## adsorbate-free Cu(111), surface Cu atom (bonded to 9 Cu, and to La of the adsorbate; level with the adsorbate-free surface's top heavy atom; one of 4 alike) beside reacted LaCp3 (split into C10H10La (on Cu) and C5H5 (on Cu)), coverage 1.14 per nm²
PBEsol ΔSCF on r²SCAN+rVV10 geometries results
remark: its lab check passed, but had no case like this; other products may be lower
Cu 2p3/2 binding energy (referenced to the Fermi level, calibrated to one measured line): 932.62 eV
binding energy offset of the copper 2p3/2 photoemission peak from the substrate's own peak: -0.19 eV